Simulation summary

Task: estimate the DFT-PBEsol result for UAg2F8 in No. 139 (remark: without LO-TO splitting).
Answer: highest-frequency Γ mode without LO–TO splitting 520 cm-1

Task: estimate the TM result for InBiSb2Te6 in No. 5 (Imm2 ordering, 42% unlike pairs) (remark: doubtful: it includes the strain energy of another functional's geometry).
Answer: energy relative to the Imm2 ordering with 67% unlike pairs -3.749 meV atom⁻¹

Task: estimate the r2SCAN+D3(BJ) result for Nb2Se9 in No. 15.
Answer: harmonic mean of the directional hole effective masses 2.078 m₀

Q: What does r2SCAN+D4 give for C10H12As2O4 in No. 2 (remark: doubtful)?
A: The harmonic mean of the directional hole effective masses is 3.728 m₀.